Computed values

1. Ta2CrZn2O8 [P-1, No. 2]: r2SCAN+U shifted to the HSE06 gap long-wavelength refractive index 2.12, ε∞ 4.49, n(589 nm) 2.21, long-wavelength Δn 0.085, refractive-index anisotropy at 589 nm 0.149, optical absorption edge at 1 μm⁻¹ (direct transitions only) 2.62 eV
2. Ca2YPt3 [Cmmm]: r²SCAN CIE 1976 lightness 85, CIELAB red-green coordinate a* 1, CIELAB b* (+ yellow, − blue) 13, C*ab 13
3. Sc2SbP [R-3m, No. 166]: r²SCAN (Vxx − Vyy)/Vzz at the P site 0.00
4. Ga2Ru2YC [P4/mmm, No. 123]: r²SCAN electron occupation of the 4d subshell per yttrium atom 2.0, mean energy of the filled yttrium 4d states measured from the Fermi level -3.03 eV, electron occupation of the 4d subshell per ruthenium atom 7.1, mean energy of the filled ruthenium 4d states measured from the Fermi level -3.23 eV, electron occupation of the 4s subshell per gallium atom 1.0, mean energy of the filled gallium 4s states measured from the Fermi level -7.71 eV
5. LaMg2Pd4Al [R-3m]: r²SCAN stiffness coefficient c11 138 GPa, stiffness coefficient c12 76.7 GPa, stiffness coefficient c13 69.3 GPa, stiffness coefficient c33 107 GPa, stiffness coefficient c44 19.8 GPa, stiffness coefficient c14 -4.3 GPa
6. NbPbF7 [P2_1/m, No. 11]: r²SCAN valence-band separation Ev1 − Ev2 0.03 eV
7. Ni13Yb4C4 [Cmmm, No. 65]: r²SCAN mean atoms-in-molecules (AIM) basin volume for Yb 14.3 Å^3, mean atoms-in-molecules (AIM) basin volume for Ni 13.0 Å^3, mean atoms-in-molecules (AIM) basin volume for C 9.4 Å^3
8. Ta2MgS4 [Imm2, No. 44]: r2SCAN + spin-orbit coupling valence-band spin splitting Δv 0.00 meV, SOC-induced conduction-band spin splitting 88 meV
9. Rh5ZrSc2Ge2 [P4/mbm, No. 127]: r²SCAN ωp 3.78 eV, rms electron group velocity at EF 5.04 ×10⁵ m/s, product of electrical resistivity ρ and carrier mean free path λ 18.5 ×10⁻¹⁶ Ω m², minimum unscreened plasma frequency 1.49 eV, maximum plasma energy ħω_p 6.20 eV, best-axis ρλ 7.21 ×10⁻¹⁶ Ω m²
10. Rh5Zn2Al [I4/mmm]: r²SCAN zz component of the Zn electric-field-gradient tensor in its principal axis system -0.96 ×10²¹ V/m², (Vxx − Vyy)/Vzz at the Zn site 0.00, absolute value of eQV_zz/h at the zinc nucleus 2.82 MHz, highest ν_NQR(Zn) 0.847 MHz, zz component of the Al electric-field-gradient tensor in its principal axis system -0.45 ×10²¹ V/m², (Vxx − Vyy)/Vzz at the Al site 0.00
11. Pr4Mg5Ge6 [Cmc21]: r²SCAN E_f -0.71 eV per atom
12. ZrHfSbP [P6_3mc, No. 186]: r²SCAN CIE 1976 lightness 72, CIELAB red-green coordinate a* -1, CIELAB b* (+ yellow, − blue) 1, C*ab 1